At the HSE06 hybrid DFT level, NiAs-type SnCu shows an E_f of -0.02 eV atom⁻¹. According to HSE06 hybrid DFT, the Ru-Pd-Ga compound RuPdGa2 in P4/mmm, tetragonal (remark: doubtful: it includes the strain energy of another functional's geometry) has an E_f of -0.67 eV atom⁻¹.